Simulation summary

Ni5Al2In [Cmmm]
functional: PET-OMat-S (machine-learned potential)
lowest optical phonon frequency at Γ (imaginary shown as negative): 97.62 1/cm

Au7Ag2 [P-31m]
functional: SevenNet-l3i5 (machine-learned potential)
enthalpy of formation: -0.03 eV atom⁻¹